DFT results

r2SCAN+U gives cubic Ba2YFeO6 (space group Fm-3m, cubic) a magnetisation of 0.00 T.
PBE predicts that hexagonal BaLu9 (space group P-6m2, hexagonal) has a magnetisation of 0.01 T, a size of the spin polarisation at Fermi level of 3 % and a lead of parallel spins over the best other order of 1 meV per magnetic atom.